Ni3GaVSe8 (R3m) by DFT-PBEsol => energy of formation -0.42 eV per atom
Ni$_9$Co$_2$Mn (P4/mmm, no. 123) by DFT (LDA) (remark: doubtful: it includes the strain energy of another functional's geometry) => energy of formation 0.01 eV per atom
Al$_2$TlZr (P4/mmm, no. 123) by MACE-MPA-0 (machine-learned potential) => energy of formation -0.18 eV per atom
ordered Mg$_{0.2}$Cd$_{0.8}$Se (I-4, no. 82) by WC (remark: doubtful: it includes the strain energy of another functional's geometry) => energy of formation -0.70 eV per atom
TiVSn2S8 (P-3m1) by DFT (LDA) (remark: doubtful: it includes the strain energy of another functional's geometry) => energy of formation -0.80 eV per atom
Ag4TeSe2 (P1) by DFT-PBEsol => energy of formation 0.01 eV per atom
C$_7$H$_8$O$_2$Se (P-1, no. 2) by DFT-PBEsol (remark: doubtful: it includes the strain energy of another functional's geometry) => energy of formation -0.18 eV per atom
Ni$_3$Co$_3$FeMn (Cccm, no. 66) by DFT-PBEsol => energy of formation -0.01 eV per atom